{"compound": "Fe", "space_group": "Im3̄m", "system": "cleavage fracture on a (100) plane decorated with Sn_Fe substitutional defects, 1 Sn per 4 primitive in-plane unit cells (planar density 3.22 × 10¹⁴ cm⁻²), electrically neutral cell, fracture plane between layers initially 1.39 Å apart", "method": "PBEsol", "remark": "not checked against measurements", "change in the rigid work of separation per Sn atom (from the pure crystal's) [eV]": -2.10, "peak traction (in rigid separation) [GPa]": 33.6, "relative change in the peak traction (from the pure crystal's) [%]": -18.0}